Computed values

At the r2SCAN level, C on N's site in Si2N2O in Cmc21 (charge 0, C1 symmetry, atom: the defect's C, with 3 Si as neighbours) shows a largest wavenumber from the one-atom partial Hessian (rest of the lattice frozen) of 926 cm^-1, a second-highest vibrational wavenumber from the single-atom partial Hessian (all other atoms frozen) of 905 cm^-1 and a single-atom vibrational frequency in the softest direction with all other atoms frozen of 437 cm^-1.

At the ωB97M-V//ωB97X-D3(BJ) level, gaseous Mn(allyl)2 (name: bis(allyl)manganese) (remark: a ground state's spin is unsure) shows a sextet–quartet electronic energy gap, E(sextet) − E(quartet) of 0.04 eV.

At the RPBE ΔSCF on r²SCAN+rVV10 geometries level, a surface Mo atom (bonded to 10 Mo, and to S of the adsorbate; 0.1 Å above the adsorbate-free surface's top heavy atom; one of 2 alike) beside intact adsorbed HexSH on adsorbate-free Mo(110) (at a coverage of 0.89/nm²) (remark: its lab check passed, but had no case like this; at best metastable, as a reacted form is lower) shows a Mo 3d5/2 binding energy (referenced to the Fermi level, calibrated to one measured line) of 227.70 eV and a ΔBE(Mo 3d5/2) vs. the substrate peak of -0.19 eV.

According to PBE0-D3(BJ), gaseous GaF3(C2H4) has a magnitude of the dipole moment of 4.57 D, a highest occupied molecular orbital eigenvalue, ε_HOMO of -9.98 eV, a calculated E_LUMO − E_HOMO of 7.89 eV, a zero-point energy (ZPE) of 156.7 kJ mol⁻¹, an absolute entropy at 298 K (standard state) of 387 J/(mol K) and a harmonic vibrational frequency of the most intense IR band of 710 cm^-1.

According to r2SCAN, an In atom (bonded to 5 O and 1 H; to 5 O without the defect; 2.08 Å from the defect) at interstitial H (charge -1; as H on metal; nearest metals Zn at 1.8 Å, Ga at 1.8 Å, In at 2.1 Å, In at 2.7 Å and Zn at 3.1 Å) in amorphous InGaZnO4 (remark: not checked against measurements; a learned potential made the glass; usually not the lowest form at this charge; without the cell's charged background, about 0.2 eV higher per unit of positive charge; with the core hole its sign may differ) has an initial-state chemical shift of the In 1s binding energy from its mean in the defect-free film of 0.12 eV and an initial-state In 1s core-level binding energy shift relative to the same atom in the defect-free structure of 0.18 eV.

According to r2SCAN, a Zn atom (bonded to 4 O; 3.30 Å from the defect) at an O vacancy (charge +2; the missing O was bonded to 3 In; nearest metals In at 1.9 Å, In at 2.1 Å, In at 2.6 Å, Zn at 2.9 Å and Zn at 3.3 Å) in amorphous indium zinc oxide with an atomic In:Zn ratio of 1:1 (remark: not checked against measurements; a learned potential made the glass; without the cell's charged background, about 0.2 eV higher per unit of positive charge; with the core hole its sign may differ) has an initial-state chemical shift of the Zn 1s binding energy from its mean in the defect-free film of 0.41 eV and an initial-state Zn 1s core-level binding energy shift relative to the same atom in the defect-free structure of 0.18 eV.

At the ωB97M-V//ωB97X-D3(BJ) level, gaseous CoS2⁻ (quintet, anion of: cobalt disulfide) (remark: the triplet is spin-contaminated, so the true gap may differ much; a ground state's spin is unsure) shows an electronic energy of the triplet state with respect to the quintet state of -0.01 eV.

At the r²SCAN-D4//ωB97X-D3(BJ) level, the gas-phase dissociative ionization e⁻ + RhClBr → RhCl + Br⁺ + 2 e⁻ (remark: not checked against measurements) shows a 0 K thermochemical threshold energy of 14.80 eV.

At the ωB97X-D3(BJ) level, the gas-phase silylation Mo(CH2CHCH2)Cp(CO)2 + SiH4 → Mo(CH2CHCH2)(SiH3)(CO)2 + CpH shows a r_H–C (new bond in product 2) of 1.11 Å and a Mayer bond order (MBO) of the newly formed H–C bond in the second product of 0.92.

According to HISS, a phosphorus dopant on an aluminum site in α-Al2O3 in R-3c (N↑ − N↓ equivalent to 1 μB at q = +1 and 0 μB at q = 0) (remark: one charge is never the lowest (negative U); such values missed their lab check) has an Eem for electron capture at q = +1 (vertical, if radiative) of 2.39 eV, a vertical optical transition energy for electron ionization at q = 0 of 6.20 eV, a vertical optical emission energy, defect to valence band, charge 0 before capture of 3.25 eV and a vertical absorption energy for exciting a valence band electron to the defect at charge +1 of 7.05 eV.

According to r2SCAN, an O atom (bonded to 2 In and 2 Zn; 2.78 Å from the defect) at an O vacancy (charge +2; the missing O was bonded to 1 In, 1 Ga and 2 Zn; nearest metals Zn at 2.0 Å, Zn at 2.3 Å, In at 2.6 Å, Ga at 2.6 Å and In at 3.3 Å) in amorphous InGaZnO_x (In/Ga/Zn molar ratio 3/1/2) (remark: not checked against measurements; a learned potential made the glass; without the cell's charged background, about 0.2 eV higher per unit of positive charge; with the core hole its sign may differ) has an initial-state chemical shift of the O 1s binding energy from its mean in the defect-free film of 0.30 eV and an initial-state O 1s core-level binding energy shift relative to the same atom in the defect-free structure of -0.18 eV.

At the r²SCAN+rVV10 with HSE06 band edges level, a sulfur dopant on a selenium site in alpha-GeSe (at the chemical-potential limit giving the lowest formation energy, Δμ(S) = -0.6 eV, Δμ(Se) = -0.45 eV (elemental references)) (remark: the defect may not keep this charge in a larger cell; not checked against measurements) shows a formation energy at the VBM for charge state -2 of 3.63 eV.